DFT-LDA predicts that 2H-S₂V (P6₃/mmc, #194) has a net moment of 0.10 μB/atom.
DFT (PBEsol) gives Co₂Ge₂Nd (I4/mmm, #139) (remark: not the ground state) a net moment of 0.70 μB/atom.
rev-vdW-DF2 predicts that an atomically thin sheet of tetragonal FeTe (2-layer) has a net moment of 0.99 μB/atom.
PBE+D3(BJ) gives an atomically thin sheet of BrClOV (Imm2, #44) (3-layer) a net moment of 0.25 μB/atom.
DFT (PBEsol) predicts that the (111) surface of L12 FeNi3 (Pm-3m) (6.0 Å film) has a net moment of 1.20 μB/atom.
DFT (PBEsol) predicts that a (0001) film of Fe3Ni2 (about 8 Å thick ({111} on the underlying cubic axes), with Ru for the outermost Fe) has a net moment of 1.80 μB/atom.
DFT (PBEsol) predicts that CoNiRu(001) (P2₁/m, #11) (slab thickness = 12.3 Å) has a net moment of 0.59 μB/atom.
revPBE gives LiFeAs (P4/nmm) a net moment of 0.15 μB/atom.
DFT (PBE) gives a (0001) film of Fe3Co2 (about 8 Å thick ({111} on the underlying cubic axes), with Pt for the outermost Co) a net moment of 2.12 μB/atom.
RPBE gives CoCu (P6₃/mmc, #194) a net moment of 0.75 μB/atom.
DFT (PBEsol) predicts that the (101) surface of RbFe2As2 (I4/mmm) (3.6 Å film) has a net moment of 0.87 μB/atom.
DFT-LDA predicts that B2 FeCo (Pm-3m) has a net moment of 2.30 μB/atom. In the lab, it shows a saturation moment per atom of 2.5 μB (0 K).